- the reaction Cu(dmap)2* + H* → Cu(dmap)* + Hdmap* on Al/Cu-terminated θ-CuAl2(101), Hdmap: 1-dimethylamino-2-propanol, dmap: 1-dimethylamino-2-propoxide: RPBE//rev-vdW-DF2 (remark: a bond is so stretched that an adsorbate may be little more than its pieces; the barrier may be far too high, as the path may not begin at the reactant's lowest pose; only an estimate, as no saddle converged) transition-state energy relative to the separately adsorbed reactants 0.79 eV
- SiBr* + H* → HBr* + Si* on the silicon-terminated (110) surface of Mo5Si3: optB88-vdW//rev-vdW-DF2 (remark: the same calculation in rev-vdW-DF2 missed its lab check) transition-state energy relative to the separately adsorbed reactants 1.88 eV